Calculated properties

Formula  Symmetry  Theory  net spin moment [μB per atom]
CuMnCl<sub>3</sub>  R-3, No. 148  r2SCAN+U+rVV10  0.0
BiZrO<sub>4</sub>  P-1, No. 2  r2SCAN  0.0
Th<sub>2</sub>HfB<sub>6</sub>C<sub>3</sub>  P6/mmm, No. 191  r2SCAN  0.0
Ca<sub>3</sub>Al<sub>2</sub>O<sub>6</sub>  R-3, No. 148  HSE06  0.0